crystal, symmetry, system, functional, remark, result
WCo₃Al₂, No. 123, +1.5% (001) biaxial strain, DFT (r2SCAN), -, lattice parameter a 2.781 Å; lattice parameter c 9.255 Å; calculated density 9.615 g/cm^3; average nearest-neighbor distance 2.470 Å; minimum first-shell distance around Co 2.438 Å; maximum distance from Co to its first-shell neighbors 2.887 Å
CsRbLi₄AsP, No. 25, -, rVV10+SOC, -, transverse sound velocity vt of the polycrystalline aggregate 2.035 km s⁻¹; Debye temperature from elastic constants 229.8 K
Ag₂ZrCl₆, No. 148, -, DFT (r2SCAN), without LO-TO splitting, highest phonon wavenumber at q = 0 (without LO–TO splitting) 322 cm^-1
In2Al2As3Bi, R3m, -, PET-MAD-S 1.6 (machine-learned potential), -, atomic volume 27.6 A^3/atom